{"compound": "GeNi₄Si₃", "space_group": "R3, rhombohedral", "system": "+1.5% (0001) biaxial strain", "method": "MACE-MPA-0 (machine-learned potential)", "energy relative to the unstrained cell [meV/atom]": 3.607, "mean in-plane stress, positive in tension [GPa]": 3.208}
{"compound": "CdMg₃O₆Zn₂", "space_group": "Cm, monoclinic", "system": "+2.4% (001) biaxial strain", "method": "PBEsol+D3", "energy relative to the unstrained cell [meV/atom]": 5.223, "mean in-plane stress, positive in tension [GPa]": 2.465}
{"compound": "Sb₂Te₃", "system": "freestanding sheet, biaxial strain ε∥ = -0.5%", "method": "LDA", "energy relative to the unstrained cell [meV/atom]": 0.446, "mean in-plane stress, positive in tension [N/m]": -0.423}
{"compound": "C₄Si₃Ti", "space_group": "P4̄m2, tetragonal", "system": "under uniaxial strain of -1.2% in the [001] direction", "method": "MACE-MPA-0 (machine-learned potential)", "energy relative to the unstrained cell [meV/atom]": 0.905, "uniaxial stress, positive in tension [GPa]": -2.117}
{"compound": "As2Se3", "system": "sheet, +1.6% uniaxial strain along a shortest lattice vector, other dimensions held", "method": "PET-MAD-S 1.6 (machine-learned potential)", "remark": "doubtful: it relaxed to a cell whose proportions differ from the given one's by over 8%", "energy relative to the unstrained cell [meV/atom]": 0.381, "uniaxial stress, positive in tension [N/m]": 0.138}
{"compound": "O₂Ti(B)", "system": "under uniaxial strain of -1% in the [010] direction", "method": "Buckingham (force field)", "energy relative to the unstrained cell [meV/atom]": 1.128, "uniaxial stress, positive in tension [GPa]": -3.059}
{"compound": "Co₂FeNi₃", "space_group": "P2/m, monoclinic", "system": "+1% (001) biaxial strain", "method": "EAM (force field)", "energy relative to the unstrained cell [meV/atom]": 2.430, "mean in-plane stress, positive in tension [GPa]": 3.341}
{"compound": "O₄ScTa", "space_group": "P2₁, monoclinic", "system": "under uniaxial strain of +0.5% in the [100] direction", "method": "PET-MAD-S 1.6 (machine-learned potential)", "energy relative to the unstrained cell [meV/atom]": 0.226, "uniaxial stress, positive in tension [GPa]": 1.336}